First-principles data

r2SCAN+rVV10 predicts that CaLa2Se4 [P2/m, no. 10] has an rms displacement u_rms of Ca along [100] at T = 298 K of 0.119 angstrom, a b-axis RMS displacement of Ca at 298 K of 0.105 angstrom, a √⟨u_c²⟩ of Ca at 298 K of 0.096 angstrom, an rms displacement u_rms of La along [100] at T = 298 K of 0.089 angstrom, a b-axis RMS displacement of La at 298 K of 0.084 angstrom and a √⟨u_c²⟩ of La at 298 K of 0.113 angstrom.
r2SCAN+U gives MnTi(SO4)3 [R3c, no. 161] a 1D u_rms(Mn) at 298 K of 0.096 angstrom, a 1D u_rms(Ti) at 298 K of 0.073 angstrom, a 1D u_rms(S) at 298 K of 0.084 angstrom and a 1D u_rms(O) at 298 K of 0.119 angstrom.
r2SCAN + spin-orbit coupling gives BiInSe2 [C2/m] (remark: The undoped crystal's own electrons and holes change the coefficient by 10 μV/K or more up to 10²⁰ per cm³ at 300 K, up to 10²⁰ at 600 K and up to 10²⁰ at 900 K, and the second set's often at heavier doping and lower temperature too. Those values hang on the overlap, and on giving electrons and holes the same relaxation time. r2SCAN can close a real gap. HSE06 gives these bands no gap) an intrinsic Seebeck coefficient along the direction of highest electrical conductivity at room temperature of 61 μV K⁻¹, an intrinsic Seebeck coefficient along the direction of highest electrical conductivity at 600 K of 99 μV K⁻¹, an intrinsic Seebeck coefficient along the direction of highest electrical conductivity at 900 K of 110 μV K⁻¹, an intrinsic Seebeck coefficient along the second most conductive axis at room temperature of -26 μV K⁻¹, an intrinsic Seebeck coefficient along the second most conductive axis at 600 K of -50 μV K⁻¹ and an intrinsic Seebeck coefficient along the second most conductive axis at 900 K of -71 μV K⁻¹.
r2SCAN meta-GGA predicts that KSmHP3O10 [P-1, no. 2] has a static relative permittivity of 7.0.